First-principles data

reaction Mo(CH2CHCH2)Cp(CO)2* → MoCp(CO)2* + CH2CHCH2* on Mo(110) precovered with 1.1 (Cp) per nm², slab area 1.75 × 10⁻¹⁴ cm² per cell; r²SCAN+rVV10//rev-vdW-DF2 (remark: the same calculation in rev-vdW-DF2 missed its lab check on clean surfaces' barriers; the saddle has no imaginary mode on a rigid slab; the clean surface's value is doubtful); transition-state destabilisation relative to the clean surface, both energies referenced to the gas (positive = less stable): 0.00 eV
single NH3 molecule on suspended graphene with a one-ring hexavacancy whose 6 edge carbons are substituted by oxygen; transition-state theory on RPBE-D3(0) on r²SCAN+rVV10 geometries (remark: not checked against measurements; rough, by a factor of ten or more; no tunnelling); log10 of the permeation rate per pore in s⁻¹ from the gas at 1 bar and 25 °C: -3.1; log10 of the permeation rate per pore in s⁻¹ from the gas at 1 bar and 400 °C: 1.7